Calculated properties

formula	space group	functional	calculated bandgap energy [eV]
RbKHI3	Cmcm	r²SCAN+rVV10	3.9
Co(SH)S	P21/m, #11	HSE	1.9